Ti3NbN2 (Imm2) | PBEsol | transverse sound velocity v_t of the polycrystalline aggregate: 3.967 km s⁻¹ | Debye characteristic temperature from elastic data: 567.2 K
orthorhombic Cu-Zn-Al compound CuZn₂Al (Pmmn) | PBEsol | bulk elastic modulus: 100 GPa
PtRh2 (Cmcm) | HISS | calculated electronic band gap: 0.00 eV
orthorhombic Al₂NP (Pmc2₁) | PET-OMat-S (machine-learned potential) | atomic volume: 15.0 Å³/atom
cubic magnesium thallium gallium nitride Mg₆TlGaN (F-43m) | optPBE-vdW | density of states within about 0.4 eV of the Fermi energy: 0.393 states/eV per atom | highest Γ-point phonon frequency of the simulation cell: 432.6 cm-1 | alloy formation enthalpy from the Fm-3m parent compounds Mg₆Tl₂N and Mg₆Ga₂N: 6.050 meV atom⁻¹
rhombohedral Al₇As₅Sb₂ (R3m), at 6 GPa | GFN1-xTB (tight binding) | atomic volume: 21.1 Å³/atom
rhombohedral ordered AlAs₀.₂Sb₀.₈ (R3m), at 6 GPa | r²SCAN | calculated lowest direct band-gap energy E_dir: 1.054 eV
Hf6Ga2C (P4/mmm) | MACE-MPA-0 (machine-learned potential) | second-order elastic constant C44: 91.26 GPa | Poisson's ratio (Voigt–Reuss–Hill average): 0.278 | speed of sound (longitudinal, polycrystalline): 4.392 km s⁻¹ | transverse sound velocity v_t of the polycrystalline aggregate: 2.437 km s⁻¹ | Debye characteristic temperature from elastic data: 305.2 K
cubic Laves phase TiCo₂, +1% biaxial strain in the (110) plane | PET-MAD-S 1.6 (machine-learned potential) | strain-induced change in total energy: 2.621 meV atom⁻¹ | avg. in-plane stress (+ = tension): 3.463 GPa
cubic copper germanide (Pm-3m) | r²SCAN | density of states within about 0.2 eV of the Fermi energy: 0.297 states/eV per atom | average Fermi velocity: 10.28 10⁵ m/s | isotropically averaged Drude plasma energy: 8.435 eV | mean ρ_0 × λ over crystal directions: 7.482 10⁻¹⁶ Ω m²
tetragonal Sc-Au-Li-Cu compound Sc₄Au₆LiCu (I4mm) | r²SCAN | E_f: -0.75 eV atom⁻¹
rhombohedral Zn-Ga compound Zn₃Ga₅ (R-3m) | PBEsol | density of states within about 0.2 eV of the Fermi energy: 0.341 states/eV per atom